DFT results

| compound | space group | case | theory | remark | result |
|---|---|---|---|---|---|
| orthorhombic Ca₂Ru₂O₇ | No. 74 | Co dopant on a Ru site (Co_Ru) (site 1 of 2), 1 out of 8 | DFT (r2SCAN) | doubtful | net spin magnetisation per cell 20.57 μB |
| YZn3N3 | P63/mmc | Si substituting for N (6-fold site), 16.7% Si | DFT (r2SCAN) | doubtful | net spin magnetisation per cell 0.086 μB; maximum local spin moment 0.027 μB |
| trirutile zinc tantalate | - | Mn dopant on a Ta site (Mn_Ta), 1 out of 8 | PBEsol+U | doubtful: the moment doesn't fit the electron count, so bands are partly filled on this k-mesh | net spin magnetisation per cell 3.091 μB; maximum local spin moment 2.962 μB |
| La3SbO7 | Cmcm | neutral H interstitial, 44-atom cell | DFT (PBEsol) | - | net spin magnetisation per cell 0.986 μB; maximum local spin moment 0.160 μB |
| tetragonal cadmium diarsenide | No. 98 | In dopant on an As site (In_As), 1 out of 16 | hybrid DFT (HSE06) | - | net spin magnetisation per cell 0.000 μB; maximum local spin moment 0.000 μB |
| α-cristobalite GeO2 | P41212 | W substituting for Ge, 1 in 8 | TPSS | - | net spin magnetisation per cell 1.926 μB; maximum local spin moment 1.463 μB |
| cubic tetracalcium trialuminate | No. 217 | Sb dopant on a Ca site (Sb_Ca), 1 out of 8 | DFT-LDA | - | net spin magnetisation per cell 0.999 μB; maximum local spin moment 0.276 μB |
| monoclinic AsSBr | No. 11 | Si dopant on an As site (Si_As), 1 out of 8 | DFT-LDA | - | net spin magnetisation per cell 1 μB; maximum local spin moment 0.234 μB |
| trigonal RbNaPtF₆ | No. 149 | neutral H in an interstitial position (Hᵢ), 27-site supercell | DFT (PBEsol) | - | net spin magnetisation per cell 1 μB; maximum local spin moment 0.408 μB |
| zinc-blende gallium(III) nitride | - | Cl dopant on a N site (Cl_N), 1 out of 16 | r2SCAN+D4 | doubtful | net spin magnetisation per cell 0.000 μB |
| Cd2SSe | I212121 | Sb substituting for S (site 1 of 2), 1 in 8 | DFT-LDA | doubtful | net spin magnetisation per cell 0.223 μB; maximum local spin moment 0.110 μB |
| tetragonal ZnMnAsO | No. 129 | neutral As vacancy defect (v_As), 32-site supercell | r2SCAN+rVV10 | doubtful | net spin magnetisation per cell 0.136 μB |
| zinc-blende BeSe | F-43m | Ag substituting for Be, on 1 of 27 sublattice sites | OFR2 | doubtful | net spin magnetisation per cell 0.248 μB; maximum local spin moment 0.040 μB |
| rhombohedral Cr₂CoGaO₆ | No. 146 | Cd dopant on a Co site (Cd_Co), 1 out of 4 | DFT (r2SCAN) | doubtful: the cells may be in different spin or electronic states, so their differences needn't come from the stated change | net spin magnetisation per cell 29 μB; maximum local spin moment 2.486 μB |
| monoclinic CaTiF₅ | No. 15 | Cl dopant on a F site (Cl_F) (site 1 of 3), 1 out of 20 | DFT (r2SCAN) | - | net spin magnetisation per cell 4 μB; maximum local spin moment 0.753 μB |
| monoclinic K₃InP₂ | No. 15 | Te dopant on a P site (Te_P), 1 out of 8 | DFT (PBEsol) | doubtful: the moment doesn't fit the electron count, so bands are partly filled on this k-mesh | net spin magnetisation per cell 0.554 μB; maximum local spin moment 0.035 μB |